First-principles data

Calculations on neutral V_{Ge} (4-fold site) in Sr₂Ir₄AlGe₃ (space group P4̄m2) (relative to the pure elements, supercell of 30 atoms) with TM (remark: doubtful: it includes the strain energy of another functional's geometry) yield a defect formation energy of 3.14 eV. Calculations on neutral V_{Si} in TiIrSi (space group Pnma) (supercell size: 24 atoms) with HISS (remark: doubtful: the average over energy may be far from the value at the Fermi level itself, and can even change the other way) yield a density of states within about 0.4 eV of the Fermi energy of 0.332 states/eV per atom. Calculations on ordered Fe₃Ga₀.₅Al₀.₅ (space group P4/mmm) with r2SCAN yield an a of 3.631 Å and a length of lattice vector c of 7.326 Å. Calculations on a (100)-oriented slab of IrZn₈ (around 8 Å thick, {110} surface in the parent cubic setting, substitutional Cd on the outermost Zn sites) with optPBE-vdW yield an electron work function of 4.18 eV. Calculations on Mn₃Al₉Ga (space group Cc) (distant pair) with HSE06 (remark: doubtful: it includes the strain energy of another functional's geometry) yield a pair association energy (negative favors association) of 0.043 eV. Calculations on Mn_{Ir} in V₆IrNi (space group Pm3̄) (substituted fraction x = 1/4) with r2SCAN yield a density of states within about 0.4 eV of the Fermi energy of 0.915 states/eV per atom. Calculations on EuCdPb(112̄0) surface (space group P6₃mc) (10.0 Å thin film) with PBEsol yield a specific surface energy of 0.81 J m-2. With PBEsol, we obtain for Sc₃Pt₂Ag₃(101̄0) surface (space group P6̄2m) (12.5 Å thin film) a specific surface energy of 1.84 J m-2.